Compound  Space group  System  Theory  Remark  Substitutional energy [eV]
lithium tantalum niobium oxide Li2TaNbO6  R3  rhenium substituting for tantalum (Re_Ta), 1 in 4  DFT-PBEsol  doubtful  5.79
TiNbCN  P4/mmm  Pb substituting for Nb, 1 in 8  DFT-PBE  doubtful: it includes the strain energy of another functional's geometry  8.23
GeBi4Te7  P-3m1  Sb substituting for Te (site 2 of 4), 1 in 21  rev-vdW-DF2  doubtful  1.12
Cd2Zn2S3Se  P3m1  bromine substituting for sulfur (Br_S) (site 2 of 3), 1 in 12  MACE-MPA-0 (machine-learned potential)  -  0.30
CdZn2Te3  P3m1  Cu substituting for Zn (site 1 of 2), 1 in 8  PET-OMat-S (machine-learned potential)  -  0.92
Al2SeS  -  bromine substituting for selenium (Br_Se) in a sheet, 1 in 9  DFT-PBE  -  1.11
rutile RuO2  -  fluorine substituting for oxygen (F_O), 1 in 16  DFT-PBEsol  -  -0.28
stishovite (SiO2)  P42/mnm  nitrogen substituting for oxygen (N_O), 1 in 16  PBE+D3  doubtful: it includes the strain energy of another functional's geometry  4.42
CoAl6 intermetallic  I4/mmm  copper substituting for cobalt (Cu_Co), 1 in 5  MACE-MPA-0 (machine-learned potential)  -  0.80
SnSiGe2  P3m1  Sb substituting for Ge (site 1 of 6), 1 in 18  PET-OMat-S (machine-learned potential)  -  0.40
KLiTe  P4/nmm  Pb substituting for Li, under +1.5% of biaxial strain in the (001) plane, 1 in 8  r2SCAN+D3(BJ)  doubtful: it includes the strain energy of another functional's geometry  3.62
lead zirconium titanium oxide Pb3ZrTi2O9  Cmm2  antimony substituting for titanium (Sb_Ti), 1 in 4  DFT-PBEsol  doubtful: it includes the strain energy of another functional's geometry  7.28
hafnium titanium sulfide HfTiS4  Pc  phosphorus substituting for sulfur (P_S) (site 4 of 4), 1 in 16  MACE-MPA-0 (machine-learned potential)  -  1.53
HgZnSeTe  R3m  Cu substituting for Hg, 1 in 7  SevenNet-0 (machine-learned potential)  -  0.14
CuPt-ordered InGaAs2  -  lead substituting for indium (Pb_In), 1 in 7  PBE+D3(BJ)  doubtful: it includes the strain energy of another functional's geometry  1.30
LiB4Ge  Pmmm  indium substituting for lithium (In_Li), 1 in 4  PET-OMat-S (machine-learned potential)  -  1.85